Computed values

crystal & symmetry & system & method & density of states within about 0.4 eV of the Fermi level [states/eV per atom] \\
\hline
monoclinic B1 C1 W4 & No. 13 & - & SCAN & 0.418 \\
trigonal Re2 S5 Te3 W2 & No. 156 & +1% equibiaxial strain in (0001) & DFT (LDA) & 0.379 \\
monoclinic O5 Ta1 W1 & No. 15 & in the VWO5 lattice & DFT-HSE06 & 0.274 \\
tetragonal Au2 Ga3 Zn1 & No. 132 & - & OFR2 & 0.352 \\